First-principles data

clean m-HfO2(001), surface Hf atom (bonded to 6 O and H; 1.2 Å below the adsorbate-free surface's top heavy atom) beside intact adsorbed trisilylamine, 0.95 nm⁻² coverage by PBEsol ΔSCF on r2SCAN+rVV10 geometries (remark: its lab check passed, but had no case like this; the surface is metastable, as it has a lower form; at best metastable, as a reacted form is lower; a bond of the surface opens; less sure for a transition metal in a compound) => core-level Hf 4f7/2 binding-energy shift (relative to the substrate's own line) 0.05 eV